Simulation summary

Q: What does PBEsol give for a neutral N vacancy (next to 3 Al and 3 Sc) in Sc2InAl2N5 (space group #166) (40-site supercell, all Δμ = 0 relative to the elemental phases)?
A: The formation energy is 3.56 eV.

Q: What does PW91 give for neutral F in an interstitial position in 4H-SiC (32-atom host supercell, C-rich regime) (remark: doubtful: it includes the strain energy of another functional's geometry)?
A: The formation energy is 2.00 eV.

Task: estimate the TPSS result for neutral antisite Ti on the Mg sublattice in MgB2TiO6 (space group #148) (40-site supercell, all Δμ = 0 relative to the elemental phases) (remark: doubtful: it includes the strain energy of another functional's geometry).
Answer: formation energy 0.92 eV

Task: estimate the RPBE result for a neutral P vacancy (site 3 of 5) in Al6P5As (space group #6) (24-site supercell, all Δμ = 0 relative to the elemental phases) (remark: doubtful: it includes the strain energy of another functional's geometry).
Answer: formation energy 3.81 eV

Q: What does PBEsol give for neutral antisite vanadium on the Si sublattice in A15 V3Si (32-atom host supercell, V-rich regime)?
A: The formation energy is -0.31 eV.

Q: What does PBE give for a neutral Te vacancy in NbWS3Te (space group P3m1) (under +0.8% of biaxial strain in the (0001) plane (on the ordered crystal's own axes), 24-atom cell, from the pure elements) (remark: doubtful: it includes the strain energy of another functional's geometry)?
A: The formation energy is 1.66 eV.

Q: What does PET-MAD-S 1.6 (machine-learned potential) give for neutral antisite In on the P sublattice (next to 1 Ga and 3 In) in In4GaP2Sb3 (space group #8) (30-site supercell, all Δμ = 0 relative to the elemental phases)?
A: The formation energy is 2.08 eV.

Task: estimate the PBE result for neutral antisite Hf on the Li sublattice in LiHf2Rh4In (space group #166) (32-site supercell, all Δμ = 0 relative to the elemental phases) (remark: doubtful: it includes the strain energy of another functional's geometry).
Answer: formation energy -0.05 eV

Q: What does PET-OMat-S (machine-learned potential) give for a neutral Al-on-In antisite in InAlPSb (space group Pmm2) (32-atom cell, from the pure elements)?
A: The formation energy is -0.39 eV.

Q: What does MACE-MPA-0 (machine-learned potential) give for a neutral C vacancy (next to 6 Hf) in HfTaAlC (space group #164) (32-site supercell, all Δμ = 0 relative to the elemental phases)?
A: The formation energy is 2.75 eV.

Task: estimate the MACE-MPA-0 (machine-learned potential) result for a neutral O vacancy (site 2 of 3) in ordered Sn0.75Ge0.25O2 (space group #65) (24-site supercell, all Δμ = 0 relative to the elemental phases).
Answer: formation energy 4.05 eV

Task: estimate the PW91 result for a neutral Ga vacancy (next to 3 As and 1 Sb) in ordered GaAs0.5Sb0.5 (space group #25) (24-site supercell, all Δμ = 0 relative to the elemental phases) (remark: doubtful: it includes the strain energy of another functional's geometry).
Answer: formation energy 2.36 eV

Task: estimate the LDA result for neutral H in an interstitial position in Sc2GaAlO6 (space group #8) (30-site supercell, all Δμ = 0 relative to the elemental phases) (remark: doubtful: it includes the strain energy of another functional's geometry).
Answer: formation energy 0.97 eV

Task: estimate the SevenNet-0 (machine-learned potential) result for neutral antisite Pd on the Al sublattice in B2 AlPd (32-atom host supercell, Al-rich regime).
Answer: formation energy 2.22 eV

Q: What does LDA give for a neutral Hf vacancy in HfNbCN (space group #160) (28-site supercell, all Δμ = 0 relative to the elemental phases)?
A: The formation energy is 4.75 eV.

Q: What does SevenNet-0+D3(BJ) (machine-learned potential) give for a neutral Li vacancy (3-fold site) in Li8CeO6 (space group #148) (30-site supercell, all Δμ = 0 relative to the elemental phases)?
A: The formation energy is 3.58 eV.

Q: What does PBE give for a neutral Te vacancy in a sheet of HfSTe (under +2.4% of biaxial strain in its plane, 36-atom cell, from the pure elements) (remark: doubtful: it includes the strain energy of another functional's geometry)?
A: The formation energy is 2.12 eV.

Task: estimate the PW91 result for a neutral Cu vacancy in KCuO (space group I4/mmm) (36-atom cell, from the pure elements) (remark: doubtful: it includes the strain energy of another functional's geometry).
Answer: formation energy 1.16 eV

Task: estimate the PBEsol result for a neutral Ge vacancy in ordered Si2.5Ge0.5C2 (space group #82) (40-site supercell, all Δμ = 0 relative to the elemental phases) (remark: doubtful: it includes the strain energy of another functional's geometry).
Answer: formation energy 2.59 eV

Q: What does PBE give for a neutral Sb vacancy (next to 3 Ga and 1 In) in In2GaSbAs2 (space group #156) (36-site supercell, all Δμ = 0 relative to the elemental phases)?
A: The formation energy is 2.06 eV.

Task: estimate the SCAN result for neutral O in an interstitial position in GaAl2P2As (space group #44) (30-site supercell, all Δμ = 0 relative to the elemental phases) (remark: doubtful: it includes the strain energy of another functional's geometry).
Answer: formation energy -2.24 eV

Task: estimate the LDA result for a neutral Cu vacancy in AgCuIn4 (space group #97) (24-site supercell, all Δμ = 0 relative to the elemental phases) (remark: doubtful: it includes the strain energy of another functional's geometry).
Answer: formation energy 0.35 eV

Task: estimate the PBEsol result for neutral H in an interstitial position in InBP2 (space group #160) (28-site supercell, all Δμ = 0 relative to the elemental phases).
Answer: formation energy -0.27 eV

Task: estimate the PBE result for a neutral S vacancy in ReSTe (space group #119) (24-site supercell, all Δμ = 0 relative to the elemental phases) (remark: doubtful: it includes the strain energy of another functional's geometry).
Answer: formation energy 3.51 eV

Q: What does PBE give for a neutral Te-on-Se antisite in Mg4S2SeTe (space group P3m1) (32-atom cell, from the pure elements)?
A: The formation energy is 1.01 eV.

Q: What does RPBE give for a neutral Si interstitial in ordered Ge0.9Si0.1 (space group #8) (30-atom host supercell, Si-rich regime) (remark: doubtful: it includes the strain energy of another functional's geometry)?
A: The formation energy is 3.85 eV.

Task: estimate the PET-OMat-S+D3(BJ) (machine-learned potential) result for a neutral Br-on-Cl antisite (site 2 of 2) in Li5Cl4Br (space group I4/mmm) (50-atom cell, from the pure elements).
Answer: formation energy 0.64 eV

Task: estimate the PET-OMat-S+D3(BJ) (machine-learned potential) result for neutral Ne in an interstitial position in defect chalcopyrite HgIn2Te4 (35-site supercell, all Δμ = 0 relative to the elemental phases).
Answer: formation energy 1.00 eV

Q: What does LDA give for neutral antisite Ta on the Nb sublattice in B2TaNbO8 (space group #119) (48-site supercell, all Δμ = 0 relative to the elemental phases) (remark: doubtful: it includes the strain energy of another functional's geometry)?
A: The formation energy is -0.59 eV.

Task: estimate the PBEsol result for a neutral Sn vacancy in ordered Sn0.5Si0.5C (space group #186) (32-site supercell, all Δμ = 0 relative to the elemental phases).
Answer: formation energy 5.57 eV

Task: estimate the PET-OMAD-S+D3(BJ) (machine-learned potential) result for a neutral Ge interstitial in chalcopyrite ZnGeAs2 (space group I-42d) (32-atom cell, from the pure elements).
Answer: formation energy 2.48 eV

Task: estimate the PBEsol result for neutral B in an interstitial position in ZrNb3C4 (space group #166) (32-site supercell, all Δμ = 0 relative to the elemental phases) (remark: doubtful: it includes the strain energy of another functional's geometry).
Answer: formation energy 3.05 eV